Calculated properties

| Compound | Space group | System | Functional | Remark | Result |
|---|---|---|---|---|---|
| GaZnPd₂Sr | No. 119 | neutral O interstitial, relative to the pure elements, supercell of 25 atoms | hybrid DFT (HSE06) | doubtful: it includes the strain energy of another functional's geometry | formation energy E_f -2.21 eV |
| InMgLiO₃ | No. 44 | (010) slab, thickness t = 8.6 Å | DFT (PBEsol) | - | electron affinity 3.20 eV |